Simulation summary

With the Bethe-Salpeter equation (on r²SCAN's bands), we obtain for metaboric acid in Cc (gap: G0W0) a BSE binding energy of the lowest singlet exciton of 0.991 eV, an energy of the first bright exciton relative to the lowest singlet exciton of 0.000 meV, an offset above S1 of the lowest singlet exciton that is not optically dark of 0.000 meV, a first bright exciton's total oscillator strength of 1.68 per nm³, a f_osc (first bright exciton, optimal polarization) of 5.0 per nm³ and a ΔEST of 188.7 meV. With the Bethe-Salpeter equation (on r²SCAN's bands), we obtain for As1 Br1 O1 in P21 a BSE binding energy of the lowest singlet exciton of 0.390 eV, an energy of the first bright exciton relative to the lowest singlet exciton of 0.000 meV, a first bright exciton's total oscillator strength of 2.63 per nm³, a f_osc (first bright exciton, optimal polarization) of 7.9 per nm³ and a ΔEST of 327.0 meV. Calculations on Ag1 Ba3 Cl1 S3 in R3m with the Bethe-Salpeter equation (on r²SCAN's bands) yield a BSE binding energy of the lowest singlet exciton of 0.362 eV and an energy of the first bright exciton relative to the lowest singlet exciton of 0.000 meV. Calculations on Cl2 F4 N2 O4 in P1 with the Bethe-Salpeter equation (on r²SCAN's bands) yield a BSE binding energy of the lowest singlet exciton of 3.049 eV and a ΔEST of 982.4 meV.